DFT (r2SCAN) gives the Mg-Pt-Ga compound Mg5Pt4Ga (P4/mmm, #123) a product of resistivity and electron mean free path along the least favourable axis of 13.6 ×10⁻¹⁶ Ω m².

DFT (r2SCAN) gives barium zinc germanide (Ba2ZnGe2) (C2/m, #12) a product of resistivity and electron mean free path along the least favourable axis of 99.0 ×10⁻¹⁶ Ω m².

DFT (r2SCAN) predicts that the Au-In-Sn compound Au4In3Sn3 (P3m1, #156) has a product of resistivity and electron mean free path along the least favourable axis of 25.7 ×10⁻¹⁶ Ω m².

DFT (r2SCAN) predicts that the Y-Ru-Rh compound Y5Ru4Rh (P4/mmm, #123) has a product of resistivity and electron mean free path along the least favourable axis of 14.8 ×10⁻¹⁶ Ω m².

DFT (r2SCAN) gives HoCu2Si2 (I4/mmm) a product of resistivity and electron mean free path along the least favourable axis of 17.2 ×10⁻¹⁶ Ω m².

DFT (r2SCAN) gives UPSe (P4/nmm, #129) a product of resistivity and electron mean free path along the least favourable axis of 332 ×10⁻¹⁶ Ω m² and a spin polarisation of the current of -79 %.

DFT (r2SCAN) predicts that calcium gold germanide (CaAu2Ge2) (I4/mmm, #139) has a product of resistivity and electron mean free path along the least favourable axis of 16.2 ×10⁻¹⁶ Ω m².

DFT (r2SCAN) gives barium gold germanide (BaAu5Ge2) (Immm, #71) a product of resistivity and electron mean free path along the least favourable axis of 24.6 ×10⁻¹⁶ Ω m².